Calculated properties

gaseous ZnEt(OtBu), name: (tert-butoxo)(ethyl)zinc | binary-encounter-Bethe (BEB) theory on Hartree-Fock orbitals with an ωB97M-V threshold (remark: not checked against measurements) | maximum total ionisation cross section by electron impact: 20.1 Å² | energy of the electron-impact ionisation cross-section maximum: 80 eV
amorphous indium gallium zinc oxide with an atomic ratio of In:Ga:Zn = 3:1:2, O atom (bonded to 2 In, 1 Ga and 1 Zn; to 1 In, 1 Ga and 1 Zn without the defect; 2.64 Å from the defect) at interstitial H (charge -1; as H on metal; nearest metals Ga at 1.6 Å, In at 2.2 Å, Zn at 3.2 Å, Zn at 3.3 Å and Zn at 3.3 Å) | DFT-r2SCAN (remark: such values missed their lab check; a learned potential made the glass; usually not the lowest form at this charge) | ¹⁷O quadrupolar coupling constant C_Q: 1.49 MHz | quadrupolar asymmetry parameter ηQ: 0.56
amorphous WO₃ with 4.1 OH/nm² (model of the native oxide on W), butylphosphonic acid adsorbed, 1.46 nm² supercell | ωB97M-V//r2SCAN+rVV10 (remark: not checked against measurements; one patch of a glass that a learned potential made) | non-dissociative adsorption energy (negative if bound): -1.56 eV
the reaction Ru(CO)5(g) + 6 Al(CH3)3(g) → RuAl6(s) + 5 CO(g) + 18 CH3(g) | optB88-vdW//rev-vdW-DF2 (remark: this method missed its lab check, putting depositions too far uphill) | E_elec(products) − E_elec(reactants): 33.47 eV | ΔG at 200 °C with each gas at 1 bar: 21.63 eV | ΔG at 300 °C with each gas at 1 bar: 19.53 eV | ΔG at 400 °C with each gas at 1 bar: 17.45 eV
the (201)[010] symmetric tilt grain boundary in C11b WSi2 | DFT-r2SCAN (remark: not checked against measurements; a lower structure may exist) | grain-boundary energy γGB: 2.147 J/m2 | Vxs/A: 0.34 Å
a-SiO₂ with 2.1 OSiMe3/nm² and 2.1 OH/nm², etch step (*O)3Si(OH) + H2O(g) → (*O)2Si(OH)2 + *OH (H2O breaking the Si-O back bond), reaction site: Si, initial bonds to O: 1.60, 1.61, 1.62 and 1.65 Å, bond broken: 1.65 Å, cell area: 1.45 nm² | HSE06-D3(BJ)//r2SCAN+rVV10 (remark: not checked against measurements; one patch of a glass that a learned potential made; one site of one small amorphous model) | energy of adsorption before reaction (negative = favourable): -0.48 eV | energy of reaction (infinitely separated reactants to product): -0.04 eV | energy of reaction from isolated reactants to product at the most favorable site sampled: -0.12 eV
5-atom titanium cluster on an unsupported MoS₂ monolayer with one out of 16 upper-layer S atoms missing, lowest-energy structure lying parallel to the surface | r2SCAN+rVV10 (remark: the flat form isn't level) | shortest Ti-Ti bond length in the cluster: 2.74 Å | shortest interatomic distance to S in the surface: 2.24 Å | net Bader charge of the cluster: 4.32 e | ms of the cluster (Hirshfeld, net): 1.8 μ_B | metal–support adhesion energy of the whole cluster, with the free cluster held in its adsorbed shape (positive if bound): 12.36 eV
a-InGaZnO₄ (low density, 4.75 g/cc), Ga atom (bonded to 4 O at 1.81 to 1.87 Å), non-defective cell, melt-quench realization 4 | LAK on r2SCAN geometries (remark: such values missed their lab check; a learned potential made the glass) | ⁷¹Ga quadrupole coupling C_Q (eQV_zz/h): -18.5 MHz